DFT results

Q: What does transition-state theory on r2SCAN+rVV10 give for the reaction SiH3CH3(g) → SiH3* + CH3* (dissociative adsorption) at the two atoms of one dimer (bare Ge and bare Ge) on Ge(001)-(2×1) with all other surface sites capped by Cl (in-plane supercell area 2.56 nm²) (remark: this method missed its lab check on barriers; a higher saddle may lie on the way)?
A: The log10 r (r in s⁻¹ per free site), from the gas phase at 1 Torr and 300 °C is -5.7, the log10 r (r in s⁻¹ per free site), from the gas phase at 1 Torr and 400 °C is -4.7, the log10 r (r in s⁻¹ per free site), from the gas phase at 1 Torr and 500 °C is -3.9, the log10 k (s⁻¹) for barrier crossing from the adsorbed state, 300 °C is -2.5, the log10 k (s⁻¹) for barrier crossing from the adsorbed state, 400 °C is -0.3 and the log10 k (s⁻¹) for barrier crossing from the adsorbed state, 500 °C is 1.3.

Q: What does transition-state theory on ωB97M-V//r2SCAN+rVV10 give for the ligand transfer F* + HBr → Br* + HF, which hands Br to a top Si atom (originally bonded to 3 O and 1 F) on F-covered α-cristobalite SiO2(101), 4.9 F per nm² (1.63 nm² slab cell) (remark: r2SCAN+rVV10 missed its lab check on barriers)?
A: The log10 r (r in s⁻¹ per free site) from the gas phase at 1 Torr, 150 °C is -18.1, the log10 r (r in s⁻¹ per free site) from the gas phase at 1 Torr, 250 °C is -14.1, the log10 r (r in s⁻¹ per free site) from the gas phase at 1 Torr, 350 °C is -11.4, the log10 k (k in s⁻¹) at 150 °C, starting from the adsorbed state is -11.5, the log10 k (k in s⁻¹) at 250 °C, starting from the adsorbed state is -7.2 and the log10 k (k in s⁻¹) at 350 °C, starting from the adsorbed state is -4.2.